Relaxed structures from a DFT study of the aqueous cleavage of the Ta-O bond of TaO(OH)2-OTaO(OH)2 (a cluster model of Ta2O5) by two HF; 3 further explicit waters, its parts already together

They can include metastable forms and fragments. Learned potentials proposed many of the starting structures.

An intermediate (2 F, 12 H, 10 O and 2 Ta atoms, singlet), relaxed in B3LYP-D4 in a continuum of water:
26
pbc="F F F"
O -0.586 -3.177 -0.568
Ta 0.012 -1.703 0.504
O 0.354 -2.746 2.085
O 1.846 -1.572 -0.172
O -0.483 -0.246 -0.62
Ta -0.302 1.565 -1.335
O 1.773 0.661 -1.797
O 0.41 3.156 -2.154
O 0.532 2.071 0.417
F -0.708 0.832 -3.114
F -3.259 0.609 0.726
O -2.058 2.09 -0.898
O 0.558 -0.028 1.909
O -1.941 -1.319 1.323
H 0.426 -2.608 3.039
H 1.364 -0.151 2.434
H 1.236 3.499 -2.521
H 1.23 2.74 0.461
H -2.529 -0.463 1.069
H 2.535 1.256 -1.716
H 1.971 -0.134 -1.239
H -2.601 1.517 -0.242
H 0.635 0.859 1.428
H 2.615 -1.961 0.271
H -0.852 -3.121 -1.499
H -2.176 -1.628 2.211
